With r2SCAN meta-GGA, we obtain for ScNi4Cu in F-43m an average volume per atom of 12.2 Å^3/atom.